* RbTaF6 (space group Fm-3m), +3% uniaxial strain along [111]: vdW-DF-C09 energy relative to the unstrained structure -0.106 meV per atom, uniaxial stress (+ tensile, − compressive) -0.019 GPa
* Co2AlGe2 (space group P-3m1), -2% biaxial strain in the (0001) plane: PET-OMat-S (machine-learned potential) energy relative to the unstrained structure 8.695 meV per atom, mean in-plane stress (negative in compression) -5.252 GPa
* Rb2PbCd2Se4 (space group C2/m), +3% uniaxial strain along [010], other dimensions held: r2SCAN meta-GGA energy relative to the unstrained structure 4.448 meV per atom, uniaxial stress (+ tensile, − compressive) 1.468 GPa
* Rb2OsO2F4 (space group C2/m), +0.75% shear strain between [010] and [100]: r²SCAN+D3(BJ)-ATM energy relative to the unstrained structure 0.050 meV per atom, shear stress 0.133 GPa
* K2HfTeO6 (space group Fm-3m), -2.4% uniaxial strain along [001]: DFT (PBEsol) energy relative to the unstrained structure 9.006 meV per atom, uniaxial stress (+ tensile, − compressive) -9.718 GPa
* rhombohedral Sb2Te3, +3.6% shear strain between [1-100] and [11-20]: vdW-DF2 energy relative to the unstrained structure 3.192 meV per atom, shear stress 0.748 GPa
* Ba3Au2Zn2As4 (space group P-3m1), +3% uniaxial strain along [1-100], other dimensions held: DFT (PBEsol) energy relative to the unstrained structure 7.556 meV per atom, uniaxial stress (+ tensile, − compressive) 3.133 GPa
* MgSe (space group P42/mnm), +2.25% shear strain between [001] and [110]: r²SCAN+rVV10 energy relative to the unstrained structure 0.606 meV per atom, shear stress 0.325 GPa
* Co2CaO6 (space group P-31m), +2.25% uniaxial strain along [11-20], other dimensions held: PET-OMat-S (machine-learned potential) energy relative to the unstrained structure 3.328 meV per atom, uniaxial stress (+ tensile, − compressive) 3.960 GPa
* In2Te (space group C2/m), -3% biaxial strain in the (001) plane: HSE06 hybrid DFT (remark: doubtful) energy relative to the unstrained structure 13.83 meV per atom, mean in-plane stress (negative in compression) -1.570 GPa
* Cs3PS3 (space group R3m), -1.5% uniaxial strain along [1-100]: TM energy relative to the unstrained structure 0.580 meV per atom, uniaxial stress (+ tensile, − compressive) -0.352 GPa
* CuCaTeF (space group P4/nmm), -0.75% biaxial strain in the (001) plane: PBEsol+SOC energy relative to the unstrained structure 0.628 meV per atom, mean in-plane stress (negative in compression) -0.742 GPa
* SrRbCO3F (space group P-6m2), +2% biaxial strain in the (10-10) plane: MS0 energy relative to the unstrained structure 3.145 meV per atom, mean in-plane stress (negative in compression) 1.704 GPa
* YPt3P (space group P4mm), -3% biaxial strain in the (001) plane: PET-MAD-S 1.6 (machine-learned potential) energy relative to the unstrained structure 22.73 meV per atom, mean in-plane stress (negative in compression) -7.530 GPa
* LaCuO3 (space group R-3c), -1.2% uniaxial strain along [11-20]: MACE-MPA-0 (machine-learned potential) energy relative to the unstrained structure 0.773 meV per atom, uniaxial stress (+ tensile, − compressive) -1.720 GPa
* α-Ti (space group P63/mmc), +4.5% shear strain between [11-20] and [1-100]: MEAM (force field) energy relative to the unstrained structure 5.029 meV per atom, shear stress 2.062 GPa
* TiAs (space group P-6m2), -3% biaxial strain in the (0001) plane: MACE-MPA-0 (machine-learned potential) energy relative to the unstrained structure 10.32 meV per atom, mean in-plane stress (negative in compression) -3.338 GPa
* KBiO2 (space group C2/c), +3% biaxial strain in the (010) plane, other dimensions held: PET-MAD-S 1.6+D3(BJ) (machine-learned potential) energy relative to the unstrained structure 11.90 meV per atom, mean in-plane stress (negative in compression) 3.226 GPa
* ZnCdGeSe4 (space group I-4), +2.4% uniaxial strain along [100], other dimensions held: PET-MAD-S 1.6+D3(BJ) (machine-learned potential) energy relative to the unstrained structure 3.042 meV per atom, uniaxial stress (+ tensile, − compressive) 1.538 GPa
* ordered Mg0.25Zn0.75S (space group P-43m), -4.5% biaxial strain in the (001) plane: DFT-LDA energy relative to the unstrained structure 23.30 meV per atom, mean in-plane stress (negative in compression) -4.443 GPa
* GeSi3 (space group P3m1), -1.2% biaxial strain in the (0001) plane: Tersoff (force field) energy relative to the unstrained structure 3.923 meV per atom, mean in-plane stress (negative in compression) -2.574 GPa
* AlV2C MAX phase, -1.5% biaxial strain in the (10-10) plane: PET-OMAD-S (machine-learned potential) energy relative to the unstrained structure 5.992 meV per atom, mean in-plane stress (negative in compression) -5.819 GPa
* Ag6Mg4SrBa (space group P6/mmm), +3% biaxial strain in the (10-10) plane: PET-OMAD-S (machine-learned potential) energy relative to the unstrained structure 9.345 meV per atom, mean in-plane stress (negative in compression) 2.152 GPa
* ordered In0.75Al0.25As (space group P3m1), +1.5% biaxial strain in the (0001) plane, other dimensions held: r2SCAN meta-GGA energy relative to the unstrained structure 5.478 meV per atom, mean in-plane stress (negative in compression) 2.093 GPa
* Pb5MgSSe5 (space group P2/m), +3% biaxial strain in the (001) plane: r2SCAN meta-GGA energy relative to the unstrained structure 10.99 meV per atom, mean in-plane stress (negative in compression) 2.061 GPa
* GeSi5N8 (space group F-43m), +1.6% uniaxial strain along [111]: GAM energy relative to the unstrained structure 4.150 meV per atom, uniaxial stress (+ tensile, − compressive) 10.29 GPa
* In2GaTe2Se (space group P-3m1), +1.5% biaxial strain in the (11-20) plane: HSE06 hybrid DFT energy relative to the unstrained structure 2.566 meV per atom, mean in-plane stress (negative in compression) 1.084 GPa
* Sn2SrBaN4 (space group I-4), -1% uniaxial strain along [110]: vdW-DF-cx energy relative to the unstrained structure 0.001 meV per atom, uniaxial stress (+ tensile, − compressive) -0.044 GPa
* Bi2Cu2O2SSe (space group P4mm), +2.4% uniaxial strain along [001]: MACE-MPA-0+D3(BJ) (machine-learned potential) energy relative to the unstrained structure 1.937 meV per atom, uniaxial stress (+ tensile, − compressive) 1.524 GPa
* GaGeO3 (space group P-31m), -3.6% uniaxial strain along [11-20]: DFT (PBEsol) energy relative to the unstrained structure 10.76 meV per atom, uniaxial stress (+ tensile, − compressive) -7.491 GPa
* Al2Se2Te (space group I41md), -4.5% uniaxial strain along [100]: PET-OMAD-S (machine-learned potential) energy relative to the unstrained structure 9.204 meV per atom, uniaxial stress (+ tensile, − compressive) -2.348 GPa
* Zn2MgSSe2 (space group I-4m2), +1% biaxial strain in the (100) plane: DFT (PBEsol) energy relative to the unstrained structure 1.463 meV per atom, mean in-plane stress (negative in compression) 1.123 GPa